Computed values

orthorhombic V3BC2 (Pmma); r²SCAN; volume: 9 Å³ per atom
triclinic BaCo4N2 (P-1); r²SCAN; volume: 14 Å³ per atom